When Ir on Ta's site in TaSi2 in P6222 is calculated with r²SCAN, the Bader charge on Ir is -1.17 e, the μ(Ir) is 0 μB, the defect relaxation volume is -4.1 Å³, the shortest iridium-silicon distance is 2.58 Å and the shortest iridium-tantalum distance is 3.24 Å.